{"compound": "Mo-substituted rutile GeO2 (P42/mnm) ([Mo] = 2.2×10²¹ cm⁻³, 6.25% of Ge sites)", "system": "neutral dopants in a periodic supercell, undoped r2SCAN lattice parameters, without SOC", "method": "TASK on r²SCAN geometries", "remark": "not checked against measurements", "calculated mean E − E_VBM of the third-lowest majority-spin impurity band in the gap [eV]": 2.88, "calculated bottom of the third-lowest majority-spin impurity band in the gap (above the valence band edge) [eV]": 2.83, "calculated top of the third-lowest majority-spin impurity band in the gap (above the valence band edge) [eV]": 2.91, "occupation of the third-lowest majority-spin in-gap impurity band [%]": 0.0, "share on Mo of the third-lowest majority-spin impurity band in the gap [%]": 76, "share on Mo's neighbors of the third-lowest majority-spin impurity band in the gap [%]": 20}
{"compound": "Si3H8 on Ni/Si-terminated NiSi(111) + 1.9 Me-amd/nm² precoverage", "system": "1.54 nm² cell, Me-amd: N,N'-dimethylacetamidinate", "method": "RPBE//rev-vdW-DF2", "remark": "the same calculation in rev-vdW-DF2 missed its lab check on clean surfaces; the layer rearranges into a higher form than its reference, and a lower one may exist; an adsorbed state may be short-lived; it may split as it lands; the search may have missed a lower arrangement of the layer; the clean surface's cell may differ in width", "coverage-induced change in adsorption energy from the clean surface (positive if weaker) [eV]": 0.02}
{"compound": "GaP", "space_group": "F-43m", "system": "phosphorus recoil atom, 14.3 eV PKA bonded to 4 Ga, 144-atom supercell, 0 K, recoil along [0.75 0.4 1], 54° from the direction to a bonded neighbor, impact parameter 1.3 Å relative to the P atom 3.6 Å ahead, single trajectory", "method": "r²SCAN molecular dynamics", "PKA displacement at t = 40.03 fs [angstrom]": 2.86, "PKA displacement at t = 59.93 fs [angstrom]": 3.61, "PKA displacement at t = 89.48 fs [angstrom]": 4.32, "PKA displacement at t = 130.52 fs [angstrom]": 4.48, "PKA displacement at t = 196.71 fs [angstrom]": 4.21, "PKA displacement at t = 290.14 fs [angstrom]": 3.98}
{"compound": "Zn adatom on free-standing monolayer 2H-MoS2", "method": "HSE06 hybrid DFT", "remark": "not checked against measurements", "binding energy of the free neutral atom to the sheet (positive if bound) [eV]": 0.03}
{"compound": "amorphous In-Ga-Zn-O (In:Ga:Zn = 1:4:1)", "system": "O atom (bonded to 3 Ga; 3.45 Å from the defect) at interstitial H (charge +1; as a hydroxyl; nearest metals Ga at 2.5 Å, Ga at 2.5 Å, Ga at 2.8 Å, Ga at 2.8 Å and In at 3.0 Å)", "method": "HSE06 on r²SCAN geometries", "remark": "such values missed their lab check; a learned potential made the glass", "¹⁷O quadrupole coupling C_Q (eQV_zz/h) [MHz]": 6.42}
{"compound": "one Se atom on free-standing graphene with a divacancy rebuilt as three pentagons and three heptagons", "method": "HSE06-D3(BJ) on r²SCAN+rVV10 geometries", "remark": "r2SCAN+rVV10 missed the one such barrier measured; bonds of the sheet break open; the atom probably desorbs more easily than it passes; partly strain, at r2SCAN+rVV10's lattice constant", "barrier to cross the sheet from the site where it first adsorbs [eV]": 4.56}
{"compound": "bare Ge(100) slab with p(2×2) dimer buckling", "system": "C atom (bonded to H and 2 C; one of 2 alike) of intact adsorbed MgCp2, coverage 0.78 × 10¹⁴ cm⁻²", "method": "r²SCAN ΔSCF on r²SCAN+rVV10 geometries", "remark": "not checked against measurements; partly dissociated, with a bond stretched by over 18%", "initial-state part of the C 1s binding-energy shift relative to C bonded to H, 2 C and Mg in gas-phase MgCp2 [eV]": 1.10}
{"compound": "rock salt AlN with P on 4.17% of the anion sites", "system": "Al48P2N46 supercell, cell shape and volume relaxed to zero stress", "method": "r²SCAN+rVV10", "effective coordination number of Al": 5.8, "mean bond length at Al sites [angstrom]": 2.034, "effective coordination number of N": 5.9, "mean bond length at N sites [angstrom]": 2.029, "effective coordination number of P": 6.0, "mean bond length at P sites [angstrom]": 2.226}